Computed values

tetragonal Al2Cu2PtRhTi2 (P-4m2), neutral Al_Cu (site 2 of 2), 32-atom cell by DFT (PBEsol) -> density of states within about 0.4 eV of the Fermi level 0.503 states/eV per atom
trigonal VNbCSn (P-3m1) by DFT (PBEsol) -> density of states within about 0.4 eV of the Fermi level 0.632 states/eV per atom
ScTi3 (Pmmn), neutral Ti vacancy (site 1 of 2), 32-atom cell by r2SCAN meta-GGA -> density of states within about 0.4 eV of the Fermi level 1.238 states/eV per atom
IrGa4Al (I4/mcm), Ag substituting for Ir, 25% Ag by r2SCAN+SOC (remark: doubtful: the k-mesh, or the interpolation on it, may be too coarse) -> density of states within about 0.4 eV of the Fermi level 0.317 states/eV per atom
rhombohedral Al5Mo (R-3c), In_Mo, 1 in 8 by r2SCAN meta-GGA -> density of states within about 0.4 eV of the Fermi level 0.330 states/eV per atom
tetragonal IrFeHf2 (P4/mmm) by DFT (PBEsol) -> density of states within about 0.4 eV of the Fermi level 0.610 states/eV per atom, spin polarisation near the Fermi level 33.18 %, largest spin moment on one atom 1.036 μB
orthorhombic CuPd5ReTi (Immm) by r2SCAN meta-GGA -> density of states within about 0.4 eV of the Fermi level 1.181 states/eV per atom
monoclinic Ni4Pt3Co2Fe3 (Pm), neutral Fe_Co (next to 4 Fe, 5 Ni and 3 Pt), 24-atom cell by r2SCAN meta-GGA -> density of states within about 0.4 eV of the Fermi level 0.575 states/eV per atom, spin polarisation near the Fermi level -45.12 %, net spin moment of the cell 34.98 μB, largest spin moment on one atom 3.200 μB
monoclinic Y4AsP2Se (P2/m), Te_Se, 1 in 4 by r2SCAN+SOC -> density of states within about 0.4 eV of the Fermi level 0.228 states/eV per atom
cubic ZnCu4Zr (F-43m) by optPBE-vdW -> density of states within about 0.4 eV of the Fermi level 0.398 states/eV per atom
corundum-type dititanium trioxide (R-3c), In_Ti, 1 in 16 by r2SCAN meta-GGA -> density of states within about 0.4 eV of the Fermi level 0.488 states/eV per atom
orthorhombic Cu2CaO3 (Pmmn) by r2SCAN+SOC -> density of states within about 0.4 eV of the Fermi level 0.274 states/eV per atom
ZrPdIn2 (P4/mmm), Cd substituting for In, 1 in 16 by GAM -> density of states within about 0.4 eV of the Fermi level 0.489 states/eV per atom
A15 Ta3Au (Pm-3n) by r2SCAN+SOC -> density of states within about 0.4 eV of the Fermi level 1.015 states/eV per atom
orthorhombic Ga5NiSc6 (Cmmm) by BEEF-vdW -> density of states within about 0.4 eV of the Fermi level 0.691 states/eV per atom
tetragonal CuNi2Co (P4/mmm), Mn_Cu, 1 in 8 by r2SCAN meta-GGA -> density of states within about 0.4 eV of the Fermi level 0.775 states/eV per atom, spin polarisation near the Fermi level -62.43 %, net spin moment of the cell 28.64 μB, largest spin moment on one atom 3.687 μB